Computed values

[HSE06-D3(BJ)//r2SCAN+rVV10] amorphous MoO3 with 4.1 OH per nm² (a model of molybdenum's native oxide), reaction O-H* + Mo(cht)(CO)3 → O-Mo(CO)3(cht·H)* (Mo(cht)(CO)3 = tricarbonyl(cycloheptatriene)molybdenum), 1.46 nm² cell (remark: r2SCAN+rVV10 missed its lab check on barriers; its electronic state is in doubt; one patch of a glass that a learned potential made): transition-state energy (relative to the separated reactants) = 1.09 eV
[HSE06-D3(BJ)//r2SCAN+rVV10] methylated amorphous SiO₂ with 2.8 × 10¹⁴ Si-CH₃/cm² and 1.4 × 10¹⁴ OH/cm² (SiOCH model), reaction O-H* + Ru(EtCp)2 → O-Ru(EtCp)* + EtCpH (Ru(EtCp)2 = bis(ethylcyclopentadienyl)ruthenium) at a full inhibitor layer of butyl(dimethylamino)dimethylsilane (bound by SiMe2(nBu)(NMe2) + H* → SiC6H15* + C2H7N; 0.7 per nm²), cell footprint 1.45 nm² (remark: not checked against measurements; one patch of a glass that a learned potential made; the slab may have a lower form): transition-state energy (relative to the separated reactants) = 2.14 eV, activation barrier (from the adsorbed state) = 2.92 eV, shift of the transition-state energy by the inhibitor (inhibited less uninhibited surface, each at its best site) = 0.90 eV, reaction energy (from the separated reactants to the adsorbed products) = 1.35 eV, reaction energy (from the separated reactants to the separated products) = 2.80 eV
[ωB97M-V//r2SCAN+rVV10] a-Al₂O₃ (7.2 OH/nm²), reaction Mo(CO)6 → Mo(CO)5* + CO at a full inhibitor layer of pivalic acid (bound by tBuCOOH + OH* → C5H9O2* + H2O; 3.6 per nm²), cell footprint 1.11 nm² (remark: not checked against measurements; from a constrained structure, not a true saddle; one patch of a glass that a learned potential made; the slab has a lower form): transition-state energy (relative to the separated reactants) = 5.36 eV, activation barrier (from the adsorbed state) = 5.77 eV
[optB88-vdW//r2SCAN+rVV10] bare molybdenum(110), reaction Mo(PhEt)2 → C16H19Mo* + H* (by C-H scission; Mo(PhEt)2 = bis(ethylbenzene)molybdenum) at a full inhibitor layer of butanal (bound by butanal → C4H7O* + ½ H2; 5.9 per nm²), less one molecule per cell,, cell footprint 1.54 nm² (remark: not checked against measurements): transition-state energy (relative to the separated reactants) = 1.12 eV, activation barrier (from the adsorbed state) = 2.00 eV, shift of the transition-state energy by the inhibitor (inhibited less uninhibited surface, each at its best site) = 3.98 eV, reaction energy (from the separated reactants to the adsorbed products) = 0.32 eV